Calculated properties

We ran DFT-HSE06 on a complex of substitutional F on the O site and an interstitial H atom in HfO<sub>4</sub>Zr (Pc, monoclinic) (polar orthorhombic phase, Hf and Zr in alternate (001) planes, charge +1, spin 1/2, on the O site with 1 Hf and 2 Zr at a mean 2.11 Å, about C1 symmetry, nucleus: Hf with 7 O at 2.04 to 2.27 Å, 3.22 Å from the atom with the most spin) (remark: hardly checked against measurements for such a metal; this charge is never the stable one; the isotropic part lacks core polarization) and found that its smallest-magnitude principal value of the ¹⁷⁷Hf hyperfine tensor is -1.50 MHz, its intermediate-magnitude principal value of the ¹⁷⁷Hf hyperfine tensor is -9.88 MHz and its ¹⁷⁷Hf principal hyperfine coupling constant (largest in magnitude) is -12.4 MHz.
When a vacancy of O in HfO2 (Pca21) (charge -1, spin 1/2, on the O site with 4 Hf at a mean 2.18 Å, about C1 symmetry, nucleus: Hf with 7 O at 2.03 to 2.26 Å, 5.86 Å from the atom with the most spin) is calculated with DFT-HSE06 (remark: hardly checked against measurements for such a metal; the electron may be partly the host's own; the orbital term is left out, and may be large; the isotropic part lacks core polarization), the smallest-magnitude principal value of the ¹⁷⁷Hf hyperfine tensor is 9.74 MHz, the intermediate-magnitude principal value of the ¹⁷⁷Hf hyperfine tensor is 9.94 MHz and the ¹⁷⁷Hf principal hyperfine coupling constant (largest in magnitude) is 11.0 MHz.